First-principles data

Formula  Space group  Case  Theory  Result
ClCs$_{4}$Sb  P4/mmm  -  HSE06  theoretical minimum direct band gap 1.07 eV
CuFe$_{5}$O$_{8}$  F$\bar{4}$3m  -  r2SCAN  density 5.29 g/cc; decomposition energy ΔE$_{d}$ (compound minus competing phases) 61 meV atom⁻¹; E$_{coh}$ per atom 5.07 eV atom⁻¹; density of states at the Fermi level 0.11 per eV per atom
S$_{3}$Se$_{9}$Zr$_{4}$  Pm  gap: HSE06, wavelength: 589, thickness: 500  r²SCAN+rVV10 with independent particles and HSE06's gap, at long wavelengths  long-wavelength refractive index (IPA) 3.06; Δn(ω→0) in the IPA 0.661
CsHfTe$_{3}$  P6$_{3}$/mmc  -  r2SCAN  total magnetic moment per atom 0.00 μB per atom